DFT results

Crystal & Symmetry & System & Method & Remark & Result \\
\hline
the gas-phase protolysis SiBr4 + HCOOH → SiBr3OCHO + HBr & - & - & CCSD(T)//ωB97X-D3(BJ) & - & Δ$_{r}$H(298 K) -5.9 kJ mol⁻¹ \\
gaseous IF2 & - & name: iodine difluoride & binary-encounter-Bethe (BEB) theory on Hartree-Fock orbitals with an ωB97M-V threshold & not checked against measurements & total EI cross section (100 eV) 5.84 Å²; total EI cross section (200 eV) 5.03 Å²; total EI cross section (500 eV) 3.16 Å²; total EI cross section (1000 eV) 1.97 Å² \\
buckled-dimer p(2×2) phase of the clean Si$_{0.5}$Ge$_{0.5}$ (100) face & - & reaction SiH2Cl2 → SiH2Cl* + Cl*, 1.22 nm² periodic slab model & r2SCAN+rVV10 & this method missed its lab check on barriers; a lower path may exist; one random arrangement of the alloy & TS energy relative to separated reactants -0.29 eV \\
aqueous cleavage of the B-N bond of B(OH)2-NHB(NH2)2 (a cluster model of boron nitride) by HF & - & associative pathway, 3 additional explicit waters, etchant concentration 1 mol/L & r2SCAN-D4/SMD//B3LYP-D4 & this method missed its lab check & free energy of the pre-reaction complex with respect to the isolated reactants at 25 °C 2.0 kJ mol⁻¹; ΔG‡(TS1) vs. separated reactants (B–F formation, 25 °C) 54.6 kJ mol⁻¹; free energy of the adduct intermediate relative to the isolated reactants at 25 °C -12.4 kJ mol⁻¹; Gibbs energy at 25 °C of the second transition state, where the boron–nitrogen bond breaks, referenced to infinitely separated reactants 6.3 kJ mol⁻¹; G(product complex) − G(separated reactants) at 25 °C -18.4 kJ mol⁻¹ \\
an isolated pair of neutral Be and Pb atoms & - & lowest electronic state found, classical scattering by the repulsive part of the potential, by centre-of-mass energy & scalar-relativistic ωB97M-V & not checked against measurements & MTCS at 100 eV 2.76 Å²; MTCS at 300 eV 1.53 Å²; MTCS at 1000 eV 0.698 Å²; MTCS at 3000 eV 0.304 Å² \\
In(CH3)3/Rh(111) (clean surface) & - & coverage 1.01 per nm², reacted: split into InCH3 (on Rh) and 2 × CH3 (on Rh), 2 In-C bonds opened & rev-vdW-DF2 & the same calculation in r2SCAN+rVV10 missed its lab check & reactive adsorption energy from the gas (negative if exothermic) -3.27 eV \\
reaction AlCpI* → Al(Cp)* + I* on Al-terminated Al3Ta(110) & - & - & optB88-vdW//rev-vdW-DF2 & the same calculation in rev-vdW-DF2 missed its lab check & E$_{a}$ from the adsorbed reactant 0.26 eV \\
monoclinic HfO2 & P21/c & Mo on Hf's site, charge +1, spin 1/2, about C1 symmetry, nucleus: O with 1 Mo at 2.09 Å and 3 Hf at 2.19 to 2.30 Å, 2.09 Å from the atom with the most spin & hybrid DFT (HSE06) & - & smallest-magnitude principal value of the ¹⁷O hyperfine tensor 4.70 MHz; ¹⁷O principal hyperfine coupling constant (middle by magnitude) 7.26 MHz; ¹⁷O HFC principal value A$_{ii}$ (greatest in magnitude) -10.7 MHz; core-polarisation term of the isotropic ¹⁷O HFCC 2.24 MHz \\
3R-molybdenum(IV) sulfide & - & interstitial boron (B$_{\mathrm{i}}$) & r2SCAN+rVV10 & - & Q$_{Bader}$(B), q = +2 1.27 e; Q$_{Bader}$(B), q = +1 1.17 e; Q$_{Bader}$(B), q = 0 0.39 e; Q$_{Bader}$(B), q = -1 0.38 e \\
fragmentation of surface-bound C$_{2}$H$_{5}$ into surface-bound CH$_{3}$ and CH$_{2}$ on the silicon-terminated (10-11) face of MoSi$_{2}$ in its hexagonal form & - & - & optB88-vdW//rev-vdW-DF2 & not checked against measurements & energy of reaction with all species adsorbed separately -0.21 eV \\
HF$_{2}$⁻-mediated Ge–Sn bond scission in the GeSn model cluster GeH$_{2}$(OH)-SnH$_{3}$ in water & - & with 3 extra water molecules treated explicitly, 1 mol L⁻¹ etchant, direct pathway involving no adduct & ωB97M-V/C-PCM//B3LYP-D4 & this method missed its lab check; no saddle was found, so a constrained structure stands in for it & free energy of TS1 (forming Ge-F, breaking Ge-Sn) relative to isolated reactants at 25 °C 98.8 kJ mol⁻¹ \\
nitrogen incorporated in place of oxygen in an amorphous oxide of In, Ga and Zn in the atomic ratio 2:2:1 & - & at the oxygen site with four indium nearest neighbours at 2.10, 2.11, 2.16 and 2.65 Å prior to defect formation & DD-PBE0 & a learned potential made the glass; not checked against measurements, and a related check on crystals missed; a single hole may be bound too weakly; one site in one model & effective correlation energy U -0.30 eV \\
dissociation of CF$_{3}$CH$_{2}$CHF$_{2}$ into CF$_{3}$CH$_{2}$CHF and F in the gas phase & - & parent molecule: 1,1,1,3,3-pentafluoropropane & r2SCAN-D4//ωB97X-D3(BJ) & not checked against measurements & bond dissociation energy at 0 K 4.92 eV \\
RuCp2 adsorbed on bare NiSi(010), in the setting Pnma, whose b is the shortest axis & - & coverage 0.89 per nm², reacted: 2 of its C on 1 Si, its Ru on 1 Si, rearranged, and in the adsorbate 1 Ru-C and 1 C-H bonds opened and 1 Ru-H bond formed & rev-vdW-DF2 & not checked against measurements; the thin slab distorts; the surface is metastable, as it has a lower form; other products may be lower & reactive adsorption energy from the gas (negative if exothermic) -1.51 eV \\
carbon-depositing step CNH* → NH* + C* on the (10-11) face of ruthenium & - & - & optB88-vdW//rev-vdW-DF2 & the same calculation in rev-vdW-DF2 missed its lab check & E$_{a}$ from the adsorbed reactant 0.91 eV \\
gas-phase ion-pair formation e⁻ + CoMe(CO)3 → CoMe(CO)2⁻ + CO⁺ + e⁻ & - & - & r2SCAN-D4//ωB97X-D3(BJ) & not checked against measurements; the double hybrid and the other functionals disagree; a ground state's spin is unsure & 0 K thermochemical threshold energy 13.77 eV \\
clean TiN (100) facet & - & MoO2Cl2 adsorbed on a full inhibitor layer of hexamethyldisilazane (bound by SiMe3(NHSiMe3) → Si2C6H18N* + ½ H2; 1.7 per nm²), 1.78 nm² periodic slab model & rev-vdW-DF2//r2SCAN+rVV10 & not checked against measurements; its electronic state is in doubt & molecular ΔE$_{ads}$ (negative for binding) -3.02 eV \\
gaseous InBr3(CO) & - & name: tribromo(carbonyl)indium & binary-encounter-Bethe (BEB) theory on Hartree-Fock orbitals with an ωB97M-V threshold & not checked against measurements & total EI cross section (100 eV) 16.9 Å²; total EI cross section (200 eV) 13.2 Å²; total EI cross section (500 eV) 7.77 Å²; total EI cross section (1000 eV) 4.73 Å² \\
beta-Si3N4 & P63/m & C on Si's site next to interstitial O, charge -1, spin 1/2, about C1 symmetry, nucleus: N with 2 Si at 1.71 Å, with the most spin & hybrid DFT (HSE06) & this charge is never the stable one & p-orbital spin population in the atom's PAW sphere 0.508 electrons \\
InP(110) surface carrying 2.7 adsorbed fluorine atoms per nm², with no adsorbates beforehand & - & removal of one surface atom as PF3(g), in-plane supercell area: 1.47 nm2 & r2SCAN+rVV10 & not checked against measurements; a rebuilt layer, which a real surface needn't reach; an upper bound & energy required for removal at the least strongly held site found, any ligands being taken from the surface 1.71 eV \\
wet-etch step in which HF in water breaks the Ge-Si bond of the SiGe cluster model GeH$_{2}$(SiH$_{3}$)-SiH$_{3}$ & - & with 3 extra water molecules treated explicitly, 1 mol L⁻¹ etchant, direct pathway involving no adduct & LC-ωPBE-D3(BJ)/SMD//B3LYP-D4 & this method missed its lab check; the change with temperature is unreliable; ωB97M-V's barriers for Ge and SiGe are far above those from measured etch rates & log10 of the Eyring rate constant per bond (s⁻¹) at 80 °C and 1 M etchant -15.0 \\
baddeleyite (zirconium oxide) & - & defect pair of interstitial hydrogen and an oxygen vacancy (H$_{\mathrm{i}}$–V$_{\mathrm{O}}$), charge -2, spin 1/2, on the O site with 4 Zr at a mean 2.21 Å, about C1 symmetry, nucleus: Zr with 1 H at 2.07 Å and 6 O at 2.07 to 2.31 Å, 3.27 Å from the atom with the most spin & hybrid DFT (HSE06) & hardly checked against measurements for such a metal; the orbital term is left out, and may be large; the isotropic part lacks core polarization & axial hyperfine parameter b of ⁹¹Zr (defined by A∥ = a + 2b) 4.27 MHz \\
amorphous form of In$_{2}$O$_{3}$ & - & In atom (bonded to 6 O; 2.87 Å from the defect) at interstitial H (charge -1; as a hydroxyl; nearest metals In at 2.6 Å, In at 2.7 Å, In at 2.8 Å, In at 2.9 Å and In at 2.9 Å) & HSE06 on r2SCAN geometries & such values missed their lab check, which had only other elements; a learned potential made the glass; it may ionize in a larger cell; metals trap two of the electrons, and in HSE06 such forms are almost never as stable as charge +1; includes a lasting rearrangement of the glass & ¹¹⁵In C_Q 141 MHz \\
hydroxylated α-cristobalite SiO$_{2}$(101) surface with a single-silanol density of 4.9 OH/nm² & - & etch step (*O)2SiF2 + HCl(g) → (*O)SiClF2 + *OH (HCl breaking the Si-O back bond; once the site has reacted with 1 HF), in-plane supercell area: 1.63 nm2 & ωB97M-V//r2SCAN+rVV10 & r2SCAN+rVV10 missed its lab check on barriers & activation barrier relative to the adsorbed state 1.71 eV; TS energy relative to separated reactants 1.26 eV; transition-state energy relative to the final state, E$_{TS}$ − E$_{FS}$ 1.05 eV \\
AlSc & Pm-3m, #221 & F$_{\mathrm{i}}$ migration, at the top of the highest barrier on the 3D diffusion pathway, 1 Al and 2 Sc neighboring F & DFT (r2SCAN) & - & shortest F-Al interatomic distance 1.81 angstrom; shortest F-Sc interatomic distance 2.07 angstrom; shortest distance from F to any Al site of the undistorted host lattice 1.44 angstrom; jump length λ of the fluorine atom 2.38 angstrom \\
the gas-phase reaction Al(CH3CH(CH2)CH3)2Br → Al(CH3CH(CH2)CH3)Br + CH3CH(CH2)CH3 & - & - & CCSD(T)//PBE0-D3(BJ) & not checked against measurements & Δ$_{r}$H(298 K) 328.4 kJ mol⁻¹ \\
amorphous In-Ga-Zn-O (In:Ga:Zn = 10:1:1) & - & Ga atom (bonded to 4 O at 1.81 to 1.88 Å), pristine structure from quench run 4 & r2SCAN with semicore states & such values missed their lab check; a learned potential made the glass & NQCC C_Q for Ga-71 16.1 MHz \\
gas-phase dissociation GaEt2Cl → GaEt2 + Cl & - & - & ωB97M-V//ωB97X-D3(BJ) & not checked against measurements & bond dissociation energy at 0 K 4.73 eV \\
W(Hf) substitutional point defect at the 180° domain wall with (010) wall plane in FE orthorhombic Pca2_1 HfO$_{2}$ & - & tetragonal mode in antiphase across the wall, in-register polar layers (Pbca-like), +2 charge state, defect position (0, 0, 0) in nonpolar parent cell units, one defect every 53 Å² of wall & r2SCAN on r2SCAN+rVV10 geometries & not checked against measurements; uncorrected for its images' field, which can attract the wall & defect binding energy at the domain wall, where positive values favour binding -0.010 eV; magnitude of ΔE between the domains on either side of the wall 0.001 eV \\
gaseous BaMe2 & - & - & PBE0-D3(BJ) & - & R(Ba-C), central atom-ligand 2.619 angstrom; q(Ba) of the central atom, IAO 1.78 e; atoms-in-molecules (AIM) charge of the central Ba atom 1.43 e \\
gas-phase reaction ZnH(OEt) → ZnH + OEt & - & - & r2SCAN-D4//PBE0-D3(BJ) & not checked against measurements & bond dissociation enthalpy at 298 K 345.3 kJ mol⁻¹ \\
CF3C(O)CC(O)CFO adsorbed on Cu(111) & - & - & rev-vdW-DF2 & - & adsorbate net charge from Bader charge analysis -1.19 e; ΔΦ (after minus before adsorption) at one adsorbate per 1.41 nm² 0.63 eV; top harmonic vibrational frequency of the adsorbed species 1768 1/cm \\